{"compound": "gaseous GeF", "system": "name: fluorogermylidyne radical", "method": "PBE0-D3(BJ)//ωB97X-D3(BJ)", "remark": "not checked against measurements", "vertical ionization energy [eV]": 7.66, "adiabatic ionization energy (AIE) [eV]": 7.57, "vertical electron affinity [eV]": 0.97, "adiabatic electron affinity EA_ad [eV]": 1.04, "VDE of the anion [eV]": 1.12}
{"compound": "Al(CH₃CH(CH₂)CH₃)2Cp/CoAl(110) (Al/Co termination)", "method": "optB88-vdW//rev-vdW-DF2", "remark": "the same calculation in rev-vdW-DF2 missed its lab check", "formation energy referenced to the free CpAl(CH₃CH(CH₂)CH₃)2 molecule [eV]": -2.80, "formation energy referenced to solid Al and gas-phase CH₄ and H₂ [eV]": 7.86}
{"compound": "CaGa", "space_group": "Cmcm", "system": "r2SCAN structure, axes a < c < b", "method": "r2SCAN+SOC", "remark": "the lattice has imaginary phonons at 295 K in one or more functionals", "Fermi velocity averaged over the Fermi surface [×10⁵ m/s]": 6.52}
{"compound": "reaction Ir(hfac)(CO)* → Ir(hfac)* + CO* on Ir(211)", "system": "hfac: hexafluoroacetylacetonate", "method": "harmonic transition-state theory on RPBE//rev-vdW-DF2", "lg(k_fwd/s⁻¹) at 200 °C": 13.0, "lg(k_fwd/s⁻¹) at 300 °C": 13.1, "lg(k_fwd/s⁻¹) at 400 °C": 13.1, "300 °C reverse rate constant per site at unit coverages, log10(k/s⁻¹)": 6.6}
{"compound": "BAs", "space_group": "F-43m", "system": "antiphase boundary on (110), after sliding sideways from the ideal structure, with 2×10²⁰ free electrons per cm³", "method": "DFT (r2SCAN)", "dilatation normal to the fault plane [Å]": -0.001}
{"compound": "(2×1)-reconstructed Si₀.₂₅Ge₀.₇₅(001) surface terminated with hydrogen except at the reaction site", "system": "band of the rock of GeH3 bonded to Si (mixed with the motion of the slab's own bonds; 4 modes per cell) at the reacting site after the step Ge2H6(g) → GeH3* + GeH3* (at the two atoms of one dimer (bare Si and bare Si)), 2.5 nm² cell", "method": "r2SCAN+rVV10", "remark": "the product may have lower forms", "mean harmonic wavenumber weighted by IR intensity [cm-1]": 466, "harmonic frequency with H replaced by D [cm-1]": 378}
{"compound": "one more NH adsorbate on a Ru(0001) slab preloaded with 5.9 NH per nm²", "system": "1.02 nm² cell", "method": "rev-vdW-DF2", "d(N_ads–Ru_surf), shortest [Å]": 2.02, "N-H bond length of the adsorbed species [Å]": 1.02}
{"compound": "gaseous WHCl⁻", "system": "sextet, anion of: chlorohydridotungsten", "method": "ωB97M-V//ωB97X-D3(BJ)", "E_el(quartet) − E_el(sextet) [eV]": 0.18}
{"compound": "InGaZnO₄", "space_group": "P2/m", "system": "Mn_Ga center, with its cations ordered, in its lowest form at each charge", "method": "DFT (r2SCAN)", "remark": "the supercell may bias an open shell's anisotropy; not checked against measurements", "lowest eigenvalue of the elastic dipole tensor in charge state 0 (positive for lattice expansion) [eV]": -1.7, "second-largest principal component of the elastic dipole tensor for charge state 0 (positive if the defect expands the lattice) [eV]": 2.1, "elastic dipole tensor, max. principal value (q = 0, > 0 for expansion) [eV]": 3.1}
{"compound": "clean Ge(100) surface in the p(2×2) buckled-dimer reconstruction", "system": "etch step CCl4(g) → CCl3 (on 1 Ge) + Cl (on 1 Ge) (CCl4 breaking its C-Cl bond), 1.28 nm² cell", "method": "HSE06-D3(BJ)//r2SCAN+rVV10", "remark": "not checked against measurements", "E_a from the adsorbed state [eV]": 0.43, "saddle-point energy relative to the separated reactants [eV]": -0.14, "reverse barrier [eV]": 2.83, "overall activation energy, taken as the largest climb from any state to a later one [eV]": 0.43}
{"compound": "gaseous SnOCl", "system": "name: chlorooxotin", "method": "ωB97X-D3(BJ)", "Hirshfeld charge on Sn [e]": 0.51, "Hirshfeld charge on O [e]": -0.27, "Hirshfeld charge on Cl [e]": -0.23, "Hirshfeld spin on Sn": 0.02, "Hirshfeld spin on O": 0.94, "Hirshfeld spin on Cl": 0.04}
{"compound": "Y- and Ta-codoped o-HfO₂ (Pca2₁), Y at 3.12% and Ta at 3.12% of the cation sublattice", "system": "stress-free, one quasi-random Hf30YTaO64 cell, single domain, axis 1 the long one and 3 along the polarization as counted from fluorite", "method": "r2SCAN+rVV10", "remark": "not checked against measurements", "piezoelectric modulus e33 [C m⁻²]": -1.42, "piezoelectric modulus e31 [C m⁻²]": -1.64, "piezoelectric modulus e32 [C m⁻²]": -1.46, "piezoelectric modulus e15 [C m⁻²]": -0.24, "piezoelectric modulus e24 [C m⁻²]": 0.65}
{"compound": "Ni(CH3CH(CH2)NCHCHNCH(CH3)CH3)(iPr-dad) adsorbed on Ni-terminated δ-Ni2Si(100) (axes b < a < c)", "system": "iPr-dad: 1,4-diisopropyl-1,4-diazabutadiene", "method": "rev-vdW-DF2", "d(Ni_ads–Si_surf), shortest [Å]": 2.32, "shortest bond from adsorbate Ni to surface Ni [Å]": 2.42, "d(C_ads–Ni_surf), shortest [Å]": 1.98, "d(N_ads–Ni_surf), shortest [Å]": 1.90, "d(C_ads–Si_surf), shortest [Å]": 2.01, "longest C-C bond length in the adsorbate [Å]": 1.53}
{"compound": "beta-MoSi2", "space_group": "P6222", "system": "interstitial H", "method": "DD-RSH-CAM", "closest hydrogen–silicon distance, charge state +1 [Å]": 1.81}
{"compound": "H-covered Si(001)-2×1, with one P atom just under the site", "system": "reaction Si2H6(g) + H* → SiH3* + SiH4(g) (exchange with a surface group; the molecule's Si atom gives one of its own H atoms to the leaving group, and takes the surface's) at a surface Si atom, 2.36 nm² cell", "method": "r2SCAN+rVV10", "remark": "not checked against measurements", "binding energy before reaction (negative if bound) [eV]": -0.33, "reaction energy from separated reactants to separated products [eV]": -0.27, "reaction energy from separated reactants to adsorbed products, before desorption [eV]": -0.43, "desorption energy E_des (gaseous product) [eV]": 0.16}
{"compound": "free pair of neutral fluorine and bismuth atoms", "system": "lowest electronic state found, relative to the separate atoms", "method": "scalar-relativistic CCSD(T)", "remark": "not checked against measurements", "interaction energy at a separation of 0.8 Å [eV]": 236.6}
{"compound": "gas-phase reaction N2H4 → NH2NH + H", "method": "r2SCAN+rVV10//PBE0-D3(BJ)", "remark": "not checked against measurements", "heat of reaction, ΔH, at 298 K [kJ mol⁻¹]": 318.8}
{"compound": "hydroxylated (1̄11) surface of monoclinic HfO₂, bearing 2.3 terminal and 2.3 bridging OH groups per square nanometre", "system": "reaction O-Hf(NEtMe)3* + O3 → O-Hf(NEtMe)2(NMeCHMe-OOOH)* (oxidant's insertion; following O-H* + Hf(NEtMe)4 → O-Hf(NEtMe)3* + HNEtMe; the grafted Hf is bonded to two O of the surface), 1.31 nm² cell", "method": "rev-vdW-DF2//r2SCAN+rVV10", "remark": "not checked against measurements; an electron probably moves on adsorption; its electronic state is in doubt; other bonds change too; the surface has already gained unpaired spins", "binding energy before reaction (negative if bound) [eV]": -1.34}
{"compound": "surface reaction SiCl₃CH₂CHCH₂* → SiCl₂CH₂CHCH₂* + Cl* on the Si-terminated PtSi(011) surface (axes b < a < c)", "method": "optB88-vdW//rev-vdW-DF2", "remark": "the same calculation in rev-vdW-DF2 missed its lab check", "forward barrier E_a,fwd, referenced to the adsorbed reactant [eV]": 0.97, "transition-state energy referenced to the vapor-phase reactant [eV]": -0.86}
{"compound": "antipolar orthorhombic (Pbca) Hf0.5Zr0.5O2 with Y on 6.25% of the cation sites and F on 3.12% of the anion sites", "system": "stress-free, one quasi-random Hf15Zr15Y2O62F2 cell", "method": "r2SCAN+rVV10", "remark": "not checked against measurements", "energy difference from the polar Pca2_1 phase, E − E(Pca2_1) [meV per formula unit]": -14.4}
{"compound": "amorphous SiO2 with 4.1 OH per nm²", "system": "reaction O-H* + HfCp(NMe2)3 → O-Hf(C5H5)(NMe2)2* + HNMe2 (HfCp(NMe2)3 = (cyclopentadienyl)tris(dimethylamido)hafnium) at a full inhibitor layer of butylphosphonic acid (bound by BuPO3H2 + OH* → PC4H10O3* + H2O; 3.4 per nm²), less one molecule per cell,, 1.45 nm² cell, gas at 10 Pa", "method": "transition-state theory on optB88-vdW//r2SCAN+rVV10", "remark": "not checked against measurements; a spectator ligand has slipped on or left its metal; one patch of a glass that a learned potential made; the slab has a lower form; with estimated vibrations", "decadic logarithm of the rate coefficient in s⁻¹ for reaction out of the adsorbed state at 250 °C": -0.9}
{"compound": "clean Ta(110)", "system": "ordered monolayer of the thiol C12H26S (R-SH → RS* + ½ H2, R = dodecyl), 3.72 molecules per nm², 2 per cell", "method": "BEEF-vdW on rev-vdW-DF2 geometries", "remark": "not checked against measurements", "energy change per molecule on reaction of the gas with the uncoated surface (negative if energy is released) [eV]": -3.31, "bare-substrate work function [eV]": 5.01}
{"compound": "substrate-free ZrO₂ film with a thickness of 8 cation layers, cut parallel to the (011) plane of the polar Pca21 crystal", "system": "polar axis c, with 3 HF taken up on each face per 38 Å² cell", "method": "LDA on r2SCAN+rVV10 geometries", "remark": "not checked against measurements; sensitive to the arrangement of H", "ΔE_vac (P+ surface minus P− surface) [eV]": -1.17}
{"compound": "Mg₂Hg", "space_group": "Pnma", "system": "r2SCAN structure, axes b < a < c", "method": "r2SCAN+SOC", "a-axis ρ₀λ figure of merit in the constant-mean-free-path approximation [×10⁻¹⁶ Ω m²]": 14.3, "ρλ along the b axis at constant λ [×10⁻¹⁶ Ω m²]": 14.1, "c-axis ρ₀λ figure of merit in the constant-mean-free-path approximation [×10⁻¹⁶ Ω m²]": 14.2, "ρ×λ figure of merit (constant mean free path, from the isotropic average of the conductivity tensor) [×10⁻¹⁶ Ω m²]": 14.2}